First-principles data

According to r²SCAN+D3(BJ), α-HgI2 in P42/nmc has a direction-averaged hole mass m$_h$ (harmonic mean) of 0.507 m_e, a polycrystalline shear modulus in the Voigt-Reuss-Hill approximation of 5.40 GPa, an isotropic Young's modulus in the Voigt–Reuss–Hill (VRH) scheme of 14.32 GPa, a C11 of 31.19 GPa and a C12 of 4.50 GPa. Experimentally, HgI2 (P42/nmc) has a shear modulus of 5.85 GPa (tetragonal, 293 K, Hill average from single-crystal constants, ultrasonic pulse). Experimentally, HgI2 (phase not stated) has a hole mass of 1.03 m_e (single crystal, in the basal plane, 1.2 K, cyclotron resonance).

According to GGA-PBE, InCuPI in I2$_1$2$_1$2$_1$ (+1.5% shear strain between [010] and [001]) (remark: doubtful: the gap is so narrow that the bands may be inverted) has a direction-averaged hole mass m$_h$ (harmonic mean) of 0.177 m_e.

At the GGA-PBE level, fluorite titanium dioxide shows a direction-averaged hole mass m$_h$ (harmonic mean) of 0.570 m_e. Experiment gives TiO2 (anatase, I41/amd) a hole mass of 0.8 m_e.

At the GGA-PBEsol level, BaSrTi2O6 in P4mm (-1.6% uniaxial strain along [110]) (remark: doubtful) shows a direction-averaged hole mass m$_h$ (harmonic mean) of 1.179 m_e.

According to GGA-PBEsol, SrCd4S5 in R-3m (at 3 GPa) (remark: doubtful) has a direction-averaged hole mass m$_h$ (harmonic mean) of 0.487 m_e.

According to GGA-PBEsol, CdLiF$_3$ in Pm$\bar{3}$m (remark: doubtful) has a direction-averaged hole mass m$_h$ (harmonic mean) of 0.973 m_e.

According to GGA-PBE, SnTiPb$_2$O$_6$ in P4/mmm has a direction-averaged hole mass m$_h$ (harmonic mean) of 0.454 m_e.

According to mBJ, HfSnSi$_2$O$_8$ in Imm2 has a direction-averaged hole mass m$_h$ (harmonic mean) of 1.868 m_e.